First-principles data

When complex of one oxygen vacancy and 2 chlorine atoms near the a-SiO₂/a-InGaZnO₄ interface (1.3 Å into the a-InGaZnO₄ from interface 1) is calculated with HSE06 (remark: one site in one model; a metastable level; its depth differs with its charge; this method missed its lab check), the defect level (+1/0) above EV of a-InGaZnO₄ is 1.10 eV.
We ran HSE06 ΔSCF on r²SCAN+rVV10 geometries on a Ru atom (in O2Ru; bonded to 2 O, and to Cl of the surface) of reacted RuO4 (split into ClO2Ru (with Cl from the slab, on Si) and 2 × O (on Si)) on (111) face of silicon whose topmost atoms each carry a single chlorine atom (surface concentration Γ = 0.87 nm⁻²) (remark: its lab check passed, but had no case like this; its calibration, in a metal, may not carry over; other products may be lower; less sure, as electrons probably drifted into a level that the hole pulls down; functionals disagree widely; less sure for a transition metal in a compound) and found that its Ru 3d5/2 binding energy (referenced to the vacuum level of the adsorbate-free surface, calibrated to one measured line) is 288.43 eV.